Simulation summary

[HSE06 on r²SCAN geometries] an extra Rh atom in amorphous MgAl2O4, charge 0, mean over cells (remark: not checked against measurements; a learned potential made the glass; a lower path may be missing): activation barrier for moving 10 Å from the ground-state site = 2.18 eV
[r2SCAN] excess Sn atom dissolved in methylated organosilicate (SiCOH), one –CH3 per Si, q = 0, cell-to-cell mean (remark: not checked against measurements; the glass is a bond-switching model; a lower path may be missing): activation barrier for moving 10 Å from the ground-state site = 2.23 eV
[r2SCAN] an extra Mo atom in amorphous Zn2SiO4, charge +3, mean over cells (remark: not checked against measurements; a learned potential made the glass): activation barrier for moving 10 Å from the ground-state site = 3.22 eV
[HSE06 on r²SCAN geometries] Rh atom dissolved interstitially in amorphous Zn2SiO4, q = +1, cell-to-cell mean (remark: not checked against measurements; a learned potential made the glass; a lower path may be missing): activation barrier for moving 10 Å from the ground-state site = 2.70 eV
[r2SCAN] Ni atom dissolved interstitially in amorphous MgSiO3, q = +1, cell-to-cell mean (remark: not checked against measurements; a learned potential made the glass): activation barrier for moving 10 Å from the ground-state site = 1.92 eV
[r2SCAN] Ni atom dissolved interstitially in amorphous GeO2, q = +2, cell-to-cell mean (remark: not checked against measurements; a learned potential made the glass): activation barrier for moving 10 Å from the ground-state site = 1.57 eV
[DD-PBE0 on r²SCAN geometries] Co atom dissolved interstitially in amorphous As2Se3, q = +1, cell-to-cell mean (remark: the same calculation in r2SCAN missed its lab check; a learned potential made the glass; the guest binds to a flaw of the glass in some cells; a lower path may be missing): activation barrier for moving 10 Å from the ground-state site = 1.21 eV
[PBEsol on r²SCAN geometries] isolated In atom dissolved in compacted a-SiO2, q = +1, cell-to-cell mean (remark: not checked against measurements; the glass is a bond-switching model): activation barrier for moving 10 Å from the ground-state site = 2.07 eV
[HSE06 on r²SCAN geometries] Ni atom dissolved interstitially in amorphous As2Se3, q = 0, cell-to-cell mean (remark: not checked against measurements; a learned potential made the glass; the guest binds to a flaw of the glass in some cells; an electronic state is unsure): activation barrier for moving 10 Å from the ground-state site = 1.43 eV
[PBEsol on r²SCAN geometries] Ir atom dissolved interstitially in amorphous MgAl2O4, q = 0, cell-to-cell mean (remark: not checked against measurements; a learned potential made the glass; a lower path may be missing): activation barrier for moving 10 Å from the ground-state site = 2.52 eV
[HSE06 on r²SCAN geometries] La atom dissolved interstitially in amorphous ZrO2, q = +3, cell-to-cell mean (remark: not checked against measurements; a learned potential made the glass; a lower path may be missing): activation barrier for moving 10 Å from the ground-state site = 6.12 eV
[DD-PBE0 on r²SCAN geometries] an extra Sn atom in amorphous SiOCN with 11% H, charge 0, mean over cells (remark: not checked against measurements; the glass is a bond-switching model; a lower path may be missing): activation barrier for moving 10 Å from the ground-state site = 3.12 eV
[PBEsol on r²SCAN geometries] Ir atom dissolved interstitially in amorphous CaMgSi2O6, q = +1, cell-to-cell mean (remark: not checked against measurements; a learned potential made the glass): activation barrier for moving 10 Å from the ground-state site = 3.01 eV
[DD-PBE0 on r²SCAN geometries] one Sr interstitial in porous carbon-doped oxide (SiCOH) with a methyl-to-Si ratio of 2/3, q = +2, cell-to-cell mean (remark: not checked against measurements; the glass is a bond-switching model): activation barrier for moving 10 Å from the ground-state site = 1.36 eV
[r2SCAN] Rh atom dissolved interstitially in amorphous TeO2, q = +1, cell-to-cell mean (remark: not checked against measurements; a learned potential made the glass; a lower path may be missing): activation barrier for moving 10 Å from the ground-state site = 2.50 eV
[DD-PBE0 on r²SCAN geometries] Mg atom dissolved interstitially in amorphous HfO2, q = +2, cell-to-cell mean (remark: not checked against measurements; a learned potential made the glass; a lower path may be missing): activation barrier for moving 10 Å from the ground-state site = 2.87 eV